Computed values

DFT-r2SCAN run on VAlB4 in Immm finished: shear modulus = 189 GPa, Young's modulus = 441 GPa, Poisson ratio = 0.17, density = 4.12 g/cm³, hydrostatic bulk modulus = 212 GPa, universal anisotropy index = 0.48